Calculated properties

- Fe2VSn (Fm-3m): DFT-r2SCAN largest phonon frequency in the Brillouin zone 281 cm⁻¹, mean phonon frequency 192 cm⁻¹, first-moment Debye temperature 368 K, largest frequency gap in the phonon band structure 10 cm⁻¹, zero-point vibrational energy 35.7 meV/atom, specific heat at constant volume at 298 K 0.329 J/g·K